First-principles data

amorphous SiO$_{2}$ surface with 4.1 OH groups per nm², band of the O-C stretch of CH3 bonded to O (mixed with the bend of OH bonded to Si; the highest in wavenumber of 3 such; one mode per cell) at the reacting site before the step O-H* + O-Hf(OMe)3* → (O)2Hf(OMe)2* + MeOH (earlier: Hf(OMe)4 monomer binds at O-H and loses OMe as MeOH), slab model with a cell area of 1.5 nm²
functional: PBEsol
remark: such values missed their lab check in r2SCAN+rVV10; one small patch, and a learned potential made the glass
harmonic wavenumber: 1218 cm-1